compound & functional & remark & activation barrier from the adsorbed reactant [eV] \\
\hline
*RhCl(PF3)2 → *Rh(PF3)2 + *Cl over Rh(211) & RPBE//rev-vdW-DF2 & a bond is so stretched that an adsorbate may be little more than its pieces; it probably has a faster way to split & 0.03 \\